DFT results

Calculations on a surface Sn atom (bonded to 5 O, and to O of the adsorbate; 1.9 Å below the adsorbate-free surface's top heavy atom) beside reacted MoO2Cl2 (turned into Cl2FMoO2 (with F from the slab, on F and Sn)) on rutile SnO2 (110) surface after fluorination (4.7 × 10¹⁴ terminal and 4.7 × 10¹⁴ bridging F atoms/cm²) (0.78 nm⁻² coverage) with HSE06 ΔSCF on r2SCAN+rVV10 geometries (remark: its lab check passed, but had no case like this; its calibration, in a metal, may not carry over; other products may be lower) yield a binding energy Eb of the tin 3d5/2 level with respect to the vacuum level of the surface without adsorbates (calibrated to one measured line) of 494.66 eV.